At the RPBE ΔSCF on r2SCAN+rVV10 geometries level, a surface Mo atom (bonded to 10 Mo, and to Br of the adsorbate; level with the adsorbate-free surface's top heavy atom; one of 4 alike) beside reacted TiBr4 (split into Br2Ti (on Mo) and 2 × Br (on Mo)) on bare Mo(110) (coverage 0.89 per nm²) (remark: its lab check passed, but had no case like this; other products may be lower) shows a BE(Mo 3d5/2) relative to the Fermi edge with single-line experimental calibration of 227.71 eV and a Mo 3d5/2 chemical shift referenced to the substrate's own Mo 3d5/2 line of -0.19 eV.